## delafossite copper indium oxide
HSE results
calculated smallest direct band-gap energy Eg,dir: 2.64 eV

## MgMn3C (magnesium manganese carbide) (space group P4mm)
r²SCAN results
magnetization M: 0.00 μB/atom

## tantalum(V) nitride (space group Cmcm)
r2SCANh results
calculated electronic band gap: 2.23 eV

## NiCoF6 (nickel cobalt fluoride) (space group P-1)
r2SCAN+U fit to orders results
magnon bandwidth W from a fit to the energies of magnetic configurations: 79 meV
Weiss constant from a fit to ordered spin states: -305 K
Dsw (energy-mapping method): 643 meV Å²

## V3Re5B4 (vanadium rhenium boride) (space group P1), spin-unpolarized
r²SCAN results
volume: 11.1 Å³ per atom

## Yb2Mg(BO3)2 (space group R-3m)
r2SCAN+rVV10 results
magnetization M: 0.00 μB/atom

## Na5BiO4 (sodium bismuth oxide) (space group P-1)
r²SCAN results
volume: 15.4 Å³ per atom

## Zn4Ni3Co2Se9 (zinc nickel cobalt selenide) (space group C2)
r²SCAN results
volume: 21.5 Å³ per atom